{"formula": "Cu2ZnSiSSe3", "sg": "Cm", "xc": "r2SCAN+rVV10", "conduction-band effective mass [m₀]": 0.15}